Within DFT-r2SCAN, In3Ca9O2 (space group P-3m1) is found to have a volume of 25.7 Å³ per atom.